First-principles data

HSE06 (relaxed in HSE06) predicts that interstitial O in amorphous In-Ga-Zn oxide (In:Ga:Zn = 10:1:1) (at a site where it rests at charge 0 as a peroxide ion, with O bonded to Ga at 1.86 Å, In at 2.40 Å, and O bonded to Zn at 2.19 Å, In at 2.20 Å, In at 2.22 Å) (remark: a learned potential made the glass; not checked against measurements, and a related check on crystals missed; one site in one model; a lower form exists) has a charge-state transition level (-1/-2) under the CBM of 0.79 eV, a charge-state transition level (0/-2) referenced to the VBM of 1.38 eV and a charge-state transition level (-1/-2) referenced to the VBM of 1.53 eV.
r²SCAN+rVV10 predicts that the Ga_B–H_ad complex in free-standing monolayer h-BN (remark: the conduction band edge is a weakly bound state; such values missed their lab check) has a charge-state transition level (+1/0) under the CBM of 4.74 eV and a charge-state transition level (0/-1) under the CBM of 3.15 eV.
r2SCAN meta-GGA predicts that amorphous indium zinc oxide (In:Zn = 1:3 in atomic ratio) with interstitial oxygen (at a site where it rests at charge 0 as a peroxide ion, with O bonded to Zn at 2.01 Å, Zn at 2.09 Å, In at 2.21 Å, and O bonded to Zn at 1.97 Å, In at 2.15 Å) (remark: a learned potential made the glass; not checked against measurements, and a related check on crystals missed; a single hole may be bound too weakly; one site in one model) has a charge-state transition level (0/-1) under the CBM of 0.15 eV, a charge-state transition level (-1/-2) under the CBM of 0.57 eV, a charge-state transition level (0/-1) referenced to the VBM of 0.87 eV and a charge-state transition level (-1/-2) referenced to the VBM of 0.44 eV.
DD-PBE0 predicts that O_i in amorphous In2O3 (at a site where it relaxes in charge state 0 to a peroxide ion, with O–In bonds of 2.17, 2.46 and 2.46 Å on one O and 2.12 and 2.22 Å on the other) (remark: a learned potential made the glass; not checked against measurements, and a related check on crystals missed; a single hole may be bound too weakly; one site in one model; may include the glass's own relaxation) has a charge-state transition level (-1/-2) under the CBM of 1.27 eV and a charge-state transition level (-1/-2) referenced to the VBM of 1.39 eV.